Calculated properties

tetragonal HfAgGe2 [P4/nmm, #129], Si at the Ge position (Si(Ge)) (next to 4 Ge and 4 Hf), 1 of 16 replaced
functional: MACE-MPA-0 (machine-learned potential)
substitution energy: 0.04 eV

tetragonal ordered Cd0.8Zn0.2Se0.2Te0.8 [I-4m2, #119], (100)-oriented surface, film thickness 6.7 Å
functional: DFT-PBEsol
EA: 3.94 eV

Ba15YAu4Ga4 [I4mm]
functional: DFT (r2SCAN)
unit-cell parameter a: 8.087 Å
unit-cell edge length c: 30.76 Å

monoclinic Sr2Ag2Ge [C2/c, #15], (100)-oriented surface, film thickness 9.8 Å
functional: DFT-PBEsol
E_surf: 0.72 J/m²

monoclinic KNa2PO3S [Cm, #8], neutral K vacancy (V(K)), simulation box of 32 atoms
functional: HSE12
theoretical largest energy gap near the Fermi level: 5.333 eV
theoretical HOMO-LUMO gap: 0.051 eV
net magnetic moment of the simulation cell (spin only): 1 μ_B
maximum local spin moment: 0.296 μ_B

tetragonal Ti5Ru4Zn [P4/mmm, #123]
functional: hybrid DFT (HSE06)
near-Fermi-level density of states (DOS, window half-width ≈ 0.2 eV): 0.158 states/eV per atom

tetragonal FeAl3Si2 [I4cm, #108], neutral Al vacancy (V(Al)) (9-fold site), simulation box of 24 atoms
functional: vdW-DF-cx
near-Fermi-level density of states (DOS, window half-width ≈ 0.4 eV): 0.350 states/eV per atom

monoclinic Rb2ThPbS4 [P2/m, #10], neutral Th vacancy (V(Th)), 32-atom cell, chemical potentials of the pure elements
functional: GAM
remark: doubtful: it includes the strain energy of another functional's geometry
E_form: 8.85 eV

monoclinic YLuSc2Ta4O16 [C2, #5]
functional: DFT (r2SCAN)
formation energy from the elements: -3.51 eV/atom

tetragonal Yb4Ni8Sn3Pb [P4/mmm, #123]
functional: DFT (r2SCAN)
remark: doubtful
unit-cell parameter a: 6.437 Å
unit-cell edge length c: 6.594 Å

rhombohedral ordered In0.2Ga0.8P0.2Sb0.8 [R3m, #160], neutral Ga interstitial (Ga(i)), simulation box of 30 atoms
functional: DFT (LDA)
near-Fermi-level density of states (DOS, window half-width ≈ 0.4 eV): 0.162 states/eV per atom

rhombohedral Pd6AuSn12 [R-3, #148], neutral Au antisite on the Sn site (Au(Sn)) (4-fold site), 38-atom cell, chemical potentials of the pure elements
functional: DFT (r2SCAN)
remark: doubtful
E_form: 0.31 eV